| crystal | functional | remark | highest phonon at Γ with LO-TO splitting [cm⁻¹] |
|---|---|---|---|
| orthorhombic FeGdO3 | PBE0 | - | 667 |
| TiN | MS2 | the same as without the splitting, since it is a metal in MS2 | 546 |